compound	symmetry	theory	result
triclinic C13H15NO2	P-1	r2SCAN+rVV10	N 2p electron count per atom (filled states) 3.2; occupied N 2p band centre relative to the VBM -4.50 eV
monoclinic NdWO4Cl	C2/m	r2SCAN	Nd 5d electron count per atom (filled states) 1.1; occupied Nd 5d band centre relative to the VBM -3.00 eV; W 5d electron count per atom (filled states) 3.1; occupied W 5d band centre relative to the VBM -4.31 eV; O 2p electron count per atom (filled states) 4.8; occupied O 2p band centre relative to the VBM -2.77 eV